First-principles data

amorphous Ta2O5 at an OH density of 4.7 per nm² with adsorbed Ru(chd)(CO)2*, formed by loss of CO from Ru(chd)(CO)3, reaction Ru(chd)(CO)2* + H2 → Ru(chd)(CO)(H2)* + CO, 1.27 nm² cell, gas at 10 Pa; transition-state theory on rev-vdW-DF2//r²SCAN+rVV10 (remark: not checked against measurements; one patch of a glass that a learned potential made; the ligand could probably leave far faster unaided; the precursor's own reaction is doubtful; the slab has a lower form; with estimated vibrations); log10(net TOF / s⁻¹) at 150 °C, without competing reactions -16.7; log10(net TOF / s⁻¹) at 250 °C, without competing reactions -12.8; log10(net TOF / s⁻¹) at 350 °C, without competing reactions -10.1; log10(net TOF / s⁻¹) at 450 °C, without competing reactions -8.2
amorphous HfO2 with 6.7 OH/nm², diethylzinc adsorbed on a full inhibitor layer of butanethiol (bound by BuSH + OH* → C4H9S* + H2O; 3.3 per nm²), less one molecule per cell,, 1.19 nm² cell; transition-state theory on HSE06-D3(BJ)//r²SCAN+rVV10 (remark: not checked against measurements; one patch of a glass that a learned potential made; with estimated vibrations); E_a(molecular desorption, 250 °C) in the Arrhenius rate law 0.67 eV; log10 k_des (k_des in s⁻¹) for desorption of the intact molecule at 150 °C 9.0; log10 k_des (k_des in s⁻¹) for desorption of the intact molecule at 250 °C 10.6; log10 k_des (k_des in s⁻¹) for desorption of the intact molecule at 350 °C 11.6
bare Co(0001), reaction C2H5O* + H2O → EtOH + OH* at a full inhibitor layer of ethanol (bound by EtOH → C2H5O* + ½ H2; 5.4 per nm²), 1.47 nm² cell; optB88-vdW//r²SCAN+rVV10 (remark: r2SCAN+rVV10 missed its lab check on layers' densities and losses; the top comes before the co-reactant splits); E_TS relative to the separated reactants 0.21 eV
α-cristobalite SiO2(101) with 4.9 Cl per nm², reaction Cl* + Hf(NEtMe)4 → NEtMe* + HfCl(NEtMe)3 (Hf(NEtMe)4 = tetrakis(ethylmethylamido)hafnium), 1.63 nm² cell; rev-vdW-DF2//r²SCAN+rVV10 (remark: r2SCAN+rVV10 missed its lab check on barriers; a lower path may exist); activation barrier from the adsorbed state 0.97 eV; E_TS relative to the separated reactants 0.33 eV